First-principles data

formula, case, theory, remark, result
H at the coincidence interface of Mo(110) with TiN(001), "one solute atom per 0.84 nm², matched at 12:10 surface cells, rotated by 26.2°, TiN strained by -1.9% and -4.1%", RPBE, "not checked against measurements; an idealized interface, with no sites tried inside the TiN", "solute binding energy at the most stable site relative to an interstitial site in bulk Mo, negative if bound -0.89 eV"
B at the coincidence interface of Mo(110) with Si-terminated 3C-SiC(111), "substituting for Mo 3.6 Å from the interface plane, one solute atom per 0.84 nm², matched at 6:5 surface cells, rotated by 19.5°, SiC strained by 2.3% and 0.2%", r²SCAN, "not checked against measurements; an idealized interface, with no sites tried inside the SiC", segregation energy with respect to the interstitial solute in bulk Mo (negative if bound) -1.44 eV
C at the Σ7 (321)[-111] symmetric tilt grain boundary in bcc Mo, one solute atom per 0.93 nm², RPBE, the same calculation in r2SCAN missed its lab check, "solute binding energy at the most stable site relative to an interstitial site in bulk Mo, negative if bound -1.62 eV"
C at the Mo(110)/TaN(0001) coincidence interface with Ta-terminated WC-type TaN, "solute coverage 1 atom per 1.05 nm², 15:14 coincidence cell, 0.4° rotation, TaN strained 1.4% and -0.7%", GGA-PBEsol, "not checked against measurements; an idealized interface, with no sites tried inside the TaN", "solute binding energy at the most stable site relative to an interstitial site in bulk Mo, negative if bound -2.12 eV"